DFT results

Formula & Space group & Functional & Result \\
\hline
Rb$_{3}$AgGe$_{4}$ & Pmmn, no. 59 & DFT-r2SCAN & average Rb Bader charge 0.77 e; average Ag Bader charge -0.31 e; average Ge Bader charge -0.50 e \\
CrCoIr$_{2}$ & Pmm2, no. 25 & DFT-r2SCAN & average Cr Bader charge 0.99 e; average Co Bader charge 0.39 e; average Ir Bader charge -0.69 e \\
Ni$_{9}$Ge$_{4}$B$_{2}$ & I$\bar{4}$2m, no. 121 & DFT-r2SCAN & average Ni Bader charge -0.01 e; average Ge Bader charge 0.13 e; average B Bader charge -0.20 e \\
CsBiCdI$_{6}$ & P312, no. 149 & r2SCAN+rVV10 & average Cs Bader charge 0.84 e; average Bi Bader charge 1.22 e; average Cd Bader charge 0.92 e; average I Bader charge -0.50 e \\
CsBBr$_{4}$ & Cmcm, no. 63 & r2SCAN+rVV10 & average Cs Bader charge 0.87 e; average B Bader charge 1.54 e; average Br Bader charge -0.60 e \\
Y3RhPt2Zn2Sn & Amm2 & DFT-r2SCAN & average Y Bader charge 1.74 e; average Rh Bader charge -1.28 e; average Pt Bader charge -1.85 e; average Zn Bader charge -0.07 e; average Sn Bader charge -0.08 e \\
NbCr4Sn & F-43m & DFT-r2SCAN & average Nb Bader charge 0.70 e; average Cr Bader charge -0.13 e; average Sn Bader charge -0.19 e \\
Bi$_{2}$CuO$_{3}$(SO$_{4}$) & C2/c, no. 15 & r2SCAN+U & average Bi Bader charge 2.03 e; average Cu Bader charge 1.22 e; average S Bader charge 4.04 e; average O Bader charge -1.33 e \\
Bi3RhO7 & C2221 & DFT-r2SCAN & average Bi Bader charge 2.06 e; average Rh Bader charge 1.63 e; average O Bader charge -1.12 e \\
La$_{4}$IrZn & F$\bar{4}$3m, no. 216 & DFT-r2SCAN & average La Bader charge 0.82 e; average Ir Bader charge -2.17 e; average Zn Bader charge -1.09 e \\
WN$_{2}$ & P6$_{4}$22, no. 181 & DFT-r2SCAN & average W Bader charge 2.63 e; average N Bader charge -1.31 e \\
LiTl$_{2}$EuCl$_{6}$ & P2$_{1}$/c, no. 14 & r2SCAN+rVV10 & average Li Bader charge 0.92 e; average Tl Bader charge 0.78 e; average Eu Bader charge 1.97 e; average Cl Bader charge -0.74 e \\
C$_{10}$H$_{10}$N$_{2}$O$_{6}$ & P2$_{1}$/c, no. 14 & r2SCAN+rVV10 & average C Bader charge 0.70 e; average H Bader charge 0.30 e; average O Bader charge -1.21 e; average N Bader charge -1.33 e \\
Li2Ba2SbP & P-6m2 & r2SCAN+rVV10 & average Li Bader charge 0.85 e; average Ba Bader charge 1.28 e; average Sb Bader charge -2.12 e; average P Bader charge -2.15 e \\
K2Ag2SnTe4 & Fmm2 & r2SCAN+rVV10 & average K Bader charge 0.80 e; average Ag Bader charge 0.11 e; average Sn Bader charge 0.80 e; average Te Bader charge -0.65 e \\
WRu$_{3}$ & P$\bar{6}$m2, no. 187 & DFT-r2SCAN & average W Bader charge 0.46 e; average Ru Bader charge -0.15 e \\
K$_{2}$Sr$_{2}$PuO$_{6}$ & C2/m, no. 12 & r2SCAN+U & average K Bader charge 0.84 e; average Sr Bader charge 1.58 e; average Pu Bader charge 2.60 e; average O Bader charge -1.24 e \\
C$_{11}$H$_{12}$NO$_{5}$P & P2$_{1}$, no. 4 & r2SCAN+rVV10 & average C Bader charge 0.41 e; average H Bader charge 0.07 e; average P Bader charge 2.36 e; average O Bader charge -1.28 e; average N Bader charge -1.28 e \\
Ca2PtAu3Al4 & P-4m2 & DFT-r2SCAN & average Ca Bader charge 1.45 e; average Pt Bader charge -2.09 e; average Au Bader charge -2.53 e; average Al Bader charge 1.70 e \\
MgPdAuGa & Pmmm, no. 47 & DFT-r2SCAN & average Mg Bader charge 1.63 e; average Pd Bader charge -0.84 e; average Au Bader charge -1.17 e; average Ga Bader charge 0.38 e \\
Sc$_{4}$Ir$_{2}$PdGa & R$\bar{3}$m, no. 166 & DFT-r2SCAN & average Sc Bader charge 1.60 e; average Ir Bader charge -2.16 e; average Pd Bader charge -1.24 e; average Ga Bader charge -0.82 e \\
Ca$_{2}$ZnSi$_{3}$ & Fmmm, no. 69 & DFT-r2SCAN & average Ca Bader charge 1.37 e; average Zn Bader charge -0.39 e; average Si Bader charge -0.78 e \\
PaTl$_{2}$Po$_{3}$ & C2/m, no. 12 & r2SCAN+rVV10 & average Pa Bader charge 1.72 e; average Tl Bader charge 0.39 e; average Po Bader charge -0.83 e \\
Ir$_{2}$In$_{3}$ & P$\bar{3}$m1, no. 164 & DFT-r2SCAN & average Ir Bader charge -1.09 e; average In Bader charge 0.73 e \\